Task: estimate the r²SCAN result for beta-brass (CuZn) [Pm-3m].
Answer: crystallographic density D_x 8.61 g cm⁻³, E_compound − E_competing phases 2 meV/atom, cohesive energy E_c 2.79 eV per atom and density of states at the Fermi level 0.23 per eV per atom
Experiment gives CuZn (Pm-3m) a density of 8.32 g/cm³ (zhanghengite, calculated from X-ray cell).

Q: What does r2SCAN+rVV10 give for GaRbC₉Te₂ [Pmna]?
A: The crystallographic density D_x is 3.42 g cm⁻³, the E_compound − E_competing phases is 49 meV/atom, the cohesive energy E_c is 6.23 eV per atom and the density of states at the Fermi level is 0.01 per eV per atom.

Q: What does r²SCAN give for MgSmGe [I4/mmm]?
A: The crystallographic density D_x is 5.90 g cm⁻³, the E_compound − E_competing phases is -20 meV/atom and the density of states at the Fermi level is 0.40 per eV per atom.

Q: What does r²SCAN give for Cs₅SbO₅ [Pna2₁]?
A: The crystallographic density D_x is 4.80 g cm⁻³, the E_compound − E_competing phases is 18 meV/atom and the cohesive energy E_c is 3.36 eV per atom.

Task: estimate the r2SCAN+rVV10 result for Pd₃₃Se₄ [Amm2].
Answer: crystallographic density D_x 10.70 g cm⁻³, E_compound − E_competing phases 32 meV/atom, cohesive energy E_c 4.32 eV per atom and density of states at the Fermi level 1.16 per eV per atom

Task: estimate the r²SCAN result for Mo₄K₅AsO₁₆ [P1̄].
Answer: crystallographic density D_x 3.58 g cm⁻³, E_compound − E_competing phases 17 meV/atom and cohesive energy E_c 5.03 eV per atom

Q: What does r²SCAN give for ZrSc₄N₄ [C2/m]?
A: The crystallographic density D_x is 4.67 g cm⁻³, the E_compound − E_competing phases is 31 meV/atom, the cohesive energy E_c is 6.47 eV per atom and the density of states at the Fermi level is 0.26 per eV per atom.

Q: What does r2SCAN+rVV10 give for Zn₂MgCl₆ [I2₁2₁2₁]?
A: The crystallographic density D_x is 2.73 g cm⁻³, the E_compound − E_competing phases is 45 meV/atom and the cohesive energy E_c is 3.10 eV per atom.

Q: What does r2SCAN+rVV10 give for Bi₂Cs₄O₅ [Cmcm]?
A: The crystallographic density D_x is 5.87 g cm⁻³, the E_compound − E_competing phases is 56 meV/atom and the cohesive energy E_c is 3.52 eV per atom.

Q: What does r²SCAN give for In₅Zn₇N₈ [P3m1]?
A: The crystallographic density D_x is 6.05 g cm⁻³, the E_compound − E_competing phases is 49 meV/atom and the cohesive energy E_c is 3.04 eV per atom.

Q: What does r²SCAN give for Ta₄SbS [P4mm]?
A: The crystallographic density D_x is 13.14 g cm⁻³, the cohesive energy E_c is 6.64 eV per atom and the density of states at the Fermi level is 0.501 per eV per atom.

Task: estimate the r2SCAN+rVV10 result for CuInSe2 [Pbam].
Answer: crystallographic density D_x 5.78 g cm⁻³ and cohesive energy E_c 3.45 eV per atom
Measurements on CuInSe2 (I-42d) find a cohesive energy of 3.239 eV per atom (mass spectrometry). Measurements on CuInSe2 (chalcopyrite, I-42d) find a density of 5.77 g/cm³.